First-principles data

According to r²SCAN+rVV10//PBE0-D3(BJ), the gas-phase reaction Nb3F15 → 3 NbF5 (remark: not checked against measurements) has a dissociation enthalpy at 298 K of 188.5 kJ/mol.